DFT results

Calculations on the reaction Ru(C2H5)Cp(CO)* → Ru(C2H5)(Cp)* + CO* on Ru(0001) with rev-vdW-DF2 (remark: this method missed its lab check) yield a forward barrier E_a,fwd, referenced to the adsorbed reactant of 0.18 eV. Calculations on the elementary step BHBr* + * → BH* + Br* on Mo(110) with RPBE//rev-vdW-DF2 yield a forward barrier E_a,fwd, referenced to the adsorbed reactant of 0.20 eV.